clean Si0.75Ge0.25(001)-2×1, band of the antisymmetric stretch of H bonded to two Si (one mode per cell) at the reacting site after the step Si2H6(g) → Si2H5* + H* (at the two atoms of one dimer (bare Si and bare Si)), cell area 2.4 nm²; PBEsol (remark: the product may have lower forms); harmonic wavenumber: 1718 cm-1